Compound & Symmetry & Theory & Calculated E$_{g}$ [eV] \\
\hline
SnGeSiN$_{4}$ & P2$_{1}$/m, monoclinic & PBE+D3(BJ) & 1.82 \\